Computed values

Ti4CrC5 (R-3m)
functional: r2SCAN
plasma frequency: 3.13 eV
rms electron group velocity at E_F: 3.64 ×10⁵ m/s
product of electrical resistivity ρ and carrier mean free path λ: 20.5 ×10⁻¹⁶ Ω m²
lowest free-carrier plasma energy: 2.60 eV
ω_p,max: 3.37 eV
product of bulk resistivity and mean free path (ρ_0λ) along the optimal axis: 17.1 ×10⁻¹⁶ Ω m²

O6 Sr3 Ta1 (C2/m)
functional: r2SCAN
plasma frequency: 0.74 eV
rms electron group velocity at E_F: 0.96 ×10⁵ m/s
product of electrical resistivity ρ and carrier mean free path λ: 92.6 ×10⁻¹⁶ Ω m²
lowest free-carrier plasma energy: 0.62 eV
ω_p,max: 0.90 eV
product of bulk resistivity and mean free path (ρ_0λ) along the optimal axis: 67.3 ×10⁻¹⁶ Ω m²

Pt1 Zn2 Zr1 (Cmcm)
functional: r2SCAN
plasma frequency: 4.00 eV
rms electron group velocity at E_F: 4.20 ×10⁵ m/s
product of electrical resistivity ρ and carrier mean free path λ: 14.2 ×10⁻¹⁶ Ω m²
lowest free-carrier plasma energy: 3.73 eV
ω_p,max: 4.23 eV
product of bulk resistivity and mean free path (ρ_0λ) along the optimal axis: 12.4 ×10⁻¹⁶ Ω m²

Ga1 Ni12 Si3 (P4/mmm)
functional: r2SCAN
plasma frequency: 2.03 eV
rms electron group velocity at E_F: 1.71 ×10⁵ m/s
product of electrical resistivity ρ and carrier mean free path λ: 24.9 ×10⁻¹⁶ Ω m²
lowest free-carrier plasma energy: 1.94 eV
ω_p,max: 2.07 eV
product of bulk resistivity and mean free path (ρ_0λ) along the optimal axis: 23.0 ×10⁻¹⁶ Ω m²

La2SnSe (I41/amd)
functional: r2SCAN+rVV10
plasma frequency: 1.55 eV
rms electron group velocity at E_F: 3.67 ×10⁵ m/s
product of electrical resistivity ρ and carrier mean free path λ: 79.1 ×10⁻¹⁶ Ω m²
lowest free-carrier plasma energy: 1.54 eV
ω_p,max: 1.57 eV
product of bulk resistivity and mean free path (ρ_0λ) along the optimal axis: 73.3 ×10⁻¹⁶ Ω m²

Ac2 Ce1 Cr1 O6 (Fm-3m)
functional: r2SCAN+U
plasma frequency: 0.76 eV
rms electron group velocity at E_F: 1.43 ×10⁵ m/s
product of electrical resistivity ρ and carrier mean free path λ: 242 ×10⁻¹⁶ Ω m²

Al3 Co1 Hf3 Pd2 (P-62m)
functional: r2SCAN
plasma frequency: 2.96 eV
rms electron group velocity at E_F: 2.78 ×10⁵ m/s
product of electrical resistivity ρ and carrier mean free path λ: 19.3 ×10⁻¹⁶ Ω m²
lowest free-carrier plasma energy: 1.47 eV
ω_p,max: 4.69 eV
product of bulk resistivity and mean free path (ρ_0λ) along the optimal axis: 9.18 ×10⁻¹⁶ Ω m²

Ag3 Mg1 Zn3 (P63/m)
functional: r2SCAN
plasma frequency: 6.90 eV
rms electron group velocity at E_F: 10.7 ×10⁵ m/s
product of electrical resistivity ρ and carrier mean free path λ: 11.6 ×10⁻¹⁶ Ω m²
lowest free-carrier plasma energy: 6.18 eV
ω_p,max: 8.16 eV
product of bulk resistivity and mean free path (ρ_0λ) along the optimal axis: 8.76 ×10⁻¹⁶ Ω m²